K2NaH2F in Cm, +1.2% biaxial strain parallel to (001) by DFT-PBEsol -> elastic strain energy 0.740 meV per atom, avg. in-plane stress (+ = tension) 0.533 GPa
WGe in P213, under uniaxial strain of -4.5% in the [111] direction, other dimensions fixed by DFT-PBEsol (remark: without LO-TO splitting) -> ω_max(Γ) 332 cm⁻¹